Computed values

PET-OMat-S (machine-learned potential) gives rhombohedral CoF6Tl [R-3, No. 148] (remark: without LO-TO splitting) a highest zone-center phonon of 487 cm-1.
DFT (r2SCAN) gives monoclinic Al4AsBi2Sb [P2/m, No. 10] (remark: without LO-TO splitting) a highest zone-center phonon of 272 cm-1.